C on O's site next to Si on Hf's site in monoclinic HfO2 (P21/c) (on the O site with 4 Hf neighbours at a mean 2.20 Å, net spin 1 μB at charge -1 and 0 μB at charge -2) was studied in HISS (remark: one charge is never the lowest (negative U); such values missed their lab check), where its vertical emission energy if radiative (electron capture at charge -1) equals 1.33 eV and its vertical photoionization energy (electron release from charge -2) equals 3.63 eV.